Compound; Space group; Functional; Remark; Result
CdI2-type HfSe₂; -; PET-OMat-S+D3(BJ) (machine-learned potential); -; lowest zone-center optical phonon frequency (negative if imaginary) 89.17 cm-1
ZrMnC; I4̄m2; PBE; doubtful: it includes the strain energy of another functional's geometry; ΔH_f -0.12 eV per atom